formula & space group & case & method & result \\
\hline
Li$_{2}$RaGeSe$_{4}$(100) slab & I$\bar{4}$2m & d$_{slab}$ = 3.5 Å & HSE06 & calculated band gap 2.59 eV \\
Sc$_{2}$Se$_{2}$Te & Immm & - & LDA & volume 25.1 Å³/atom \\